Calculated properties

Formula & Symmetry & Method & V/N [Å^3/atom] \\
\hline
V11Cr4 & No. 136 & r2SCAN & 12.9 \\
ordered Ba0.25Ca1.75MgO3 & No. 156 & PBE0 & 12.9 \\